rev-vdW-DF2//r2SCAN+rVV10 run on HCl adsorbed on hydroxylated rutile SnO2(110), with 4.7 terminal OH and 4.7 bridging OH per nm², coverage 0.78 per nm², reacted: split into Cl (unbound) and H (on O), 1 Cl-H bond opened (remark: not checked against measurements; depends on the slab's thickness; other products may be lower) finished: reactive chemisorption energy, gas-phase reference (negative = exothermic) = -0.65 eV